| Formula | Functional | Remark | Result |
|---|---|---|---|
| bcc Li(110)/tetragonal AlInP2(100) [zincblende (110)] | r2SCAN+rVV10 with HSE06 band edges | this method failed a lab check: a barrier's change between two metals on one substrate | barrier height Φ_Bn 0.596 eV; barrier height Φ_Bp 1.59 eV |
| bcc Ta(100)/tetragonal Sr3SiO5(101) | r2SCAN+rVV10 with HSE06 band edges | this method failed a lab check: a barrier's change between two metals on one substrate | barrier height Φ_Bn 1.32 eV; barrier height Φ_Bp 4.29 eV |
| Zn(0001) deposited on MgO(110) | r2SCAN+rVV10 with HSE06 band edges | - | barrier height Φ_Bn 2.84 eV |
| P63/mmc Ru(10-10) on P63/mmc SrAgP(10-12), fit 2 | r2SCAN+rVV10 with HSE06 band edges | this method failed a lab check: a barrier's change between two metals on one substrate | barrier height Φ_Bn 0.811 eV; barrier height Φ_Bp 0.131 eV |
| orthorhombic LaRh(001)/cubic ErAuSn(110), coincidence cell 2 | r2SCAN+rVV10 with HSE06 band edges | this method failed a lab check: a barrier's change between two metals on one substrate; 4f levels left out | barrier height Φ_Bn 0.192 eV; barrier height Φ_Bp -0.165 eV |
| TiN(001) deposited on corundum-structured Al2O3(01−12) | r2SCAN+rVV10 with HSE06 band edges | - | barrier height Φ_Bn 3.43 eV |
| monolayer PtSe2 on Ta(110) | r2SCAN+rVV10 with HSE06 band edges | the sheet didn't stay whole; this method failed a lab check: a barrier's change between two contacts, against spectra | barrier height Φ_Bn 2.02 eV; barrier height Φ_Bp -0.283 eV |
| orthorhombic ZrGe2(010)/scheelite CaWO4(001) | r2SCAN+rVV10 with HSE06 band edges | this method failed a lab check: a barrier's change between two metals on one substrate | barrier height Φ_Bn 0.868 eV; barrier height Φ_Bp 4.71 eV |
| hexagonal Hf(0001)/trigonal HfS2(0001) | r2SCAN+rVV10 with HSE06 band edges | this method failed a lab check: a barrier's change between two metals on one substrate | barrier height Φ_Bn 0.217 eV; barrier height Φ_Bp 1.63 eV |
| trigonal NiTe2(0001)/hexagonal AcCl3(10-10) | r2SCAN+rVV10 with HSE06 band edges | this method failed a lab check: a barrier's change between two metals on one substrate | barrier height Φ_Bn 2.48 eV; barrier height Φ_Bp 3.80 eV |
| orthorhombic Pd3Te2(110)/trigonal BaMg2As2(0001) | r2SCAN+rVV10 with HSE06 band edges | this method failed a lab check: a barrier's change between two metals on one substrate | barrier height Φ_Bn 0.825 eV; barrier height Φ_Bp 0.748 eV |
| tetragonal MoO2(100)/rhombohedral Ga2O3(01-12) | r2SCAN+rVV10 with HSE06 band edges | this method failed a lab check: a barrier's change between two metals on one substrate | barrier height Φ_Bn 0.378 eV; barrier height Φ_Bp 4.26 eV |
| P42/mnm IrO2(110) on P-3m1 HfS2(0001) | r2SCAN+rVV10 with HSE06 band edges | this method failed a lab check: a barrier's change between two metals on one substrate | barrier height Φ_Bn 0.856 eV; barrier height Φ_Bp 0.990 eV |
| fcc Ag(110)/orthorhombic ScAlO3(100) | r2SCAN+rVV10 with HSE06 band edges | this method failed a lab check: a barrier's change between two metals on one substrate | barrier height Φ_Bn 2.67 eV; barrier height Φ_Bp 3.87 eV |
| NbSi2 on GaP(001) | r2SCAN with HSE06 band edges | this method failed a lab check: a barrier's change between two contacts on one III–V crystal; this method failed a lab check: a barrier's change between two nitrides or other such compounds on Si or Ge | barrier height Φ_Bn 1.15 eV; barrier height Φ_Bp 1.09 eV |
| hexagonal NbN(10-12)/tetragonal HgCdTe2(001) [zincblende (100)], coincidence cell 2 | r2SCAN+rVV10 with HSE06 band edges | this method failed a lab check: a barrier's change between two metals on one substrate | barrier height Φ_Bn -0.257 eV; barrier height Φ_Bp 0.690 eV |